K3AgF4 [No. 221] by r²SCAN → density 3.56 g/cm3, decomposition energy ΔE_d (compound minus competing phases) 27 meV/atom, cohesive energy E_c 3.58 eV/atom
Li7Si2 [No. 164] by r²SCAN → density 1.31 g/cm3, decomposition energy ΔE_d (compound minus competing phases) 18 meV/atom, cohesive energy E_c 2.50 eV/atom, N(E_F) 0.24 per eV per atom; vs measured: Li7Si2 (Pbam): density 1.292 g/cm³
LaAuSe2 [No. 57] by r²SCAN → density 8.10 g/cm3, cohesive energy E_c 4.59 eV/atom
Ca7Zn4Ga4 [No. 215] by r2SCAN+rVV10 → density 3.72 g/cm3, decomposition energy ΔE_d (compound minus competing phases) 84 meV/atom, cohesive energy E_c 2.63 eV/atom, N(E_F) 0.17 per eV per atom
ordered Sr0.5Ca0.5Ir2 [No. 216] by r²SCAN → density 13.49 g/cm3, cohesive energy E_c 5.80 eV/atom, N(E_F) 0.61 per eV per atom
fcc yttrium trihydride by r²SCAN → density 4.45 g/cm3, decomposition energy ΔE_d (compound minus competing phases) 85 meV/atom, cohesive energy E_c 3.41 eV/atom, N(E_F) 0.07 per eV per atom; vs measured: YH3 (hexagonal, P-3c1): density 3.946 g/cm³
NaPd3H2 [No. 65] by r²SCAN → density 8.36 g/cm3, decomposition energy ΔE_d (compound minus competing phases) 4 meV/atom, cohesive energy E_c 3.20 eV/atom, N(E_F) 0.24 per eV per atom
sodium tetrafluoroaurate [No. 124] by r²SCAN → density 5.69 g/cm3, decomposition energy ΔE_d (compound minus competing phases) 67 meV/atom, cohesive energy E_c 3.18 eV/atom; vs measured: NaAuF4 (KBrF4 type, I4/mcm): density 5.88 g/cm³ (powder, X-ray density)